DFT results

| Crystal | Symmetry | Functional | Net moment [μB per atom] |
|---|---|---|---|
| Ce2VCdAs2O2 | P-4m2 | DFT (r2SCAN) | 0.6 |